DFT results

PBEsol gives a Na dopant on a Rb site (Na_{Rb}) in tetragonal RbAuC2 in P4/mmm (site fraction 1/8) a substitutional energy of 0.57 eV. PBEsol gives Al substituting for In (site 1 of 3) in ScIn3GaN5 in Imm2 (1 in 15) a substitutional energy of -2.75 eV. BEEF-vdW predicts that an As dopant on a S site (As_{S}) (site 3 of 4) in monoclinic Ca2GeS4 in P21 (site fraction 1/16) (remark: doubtful: it includes the strain energy of another functional's geometry) has a substitutional energy of 2.34 eV. r2SCAN+rVV10 predicts that an As dopant on a Se site (As_{Se}) in trigonal TaPtSe2Te2 in P-3m1 (site fraction 1/8) has a substitutional energy of 0.40 eV.